{"compound": "SrMg3In4", "space_group": "P4/mmm", "method": "r²SCAN", "⟨q_Bader⟩(Sr) [e]": 1.23, "⟨q_Bader⟩(Mg) [e]": 1.35, "⟨q_Bader⟩(In) [e]": -1.32}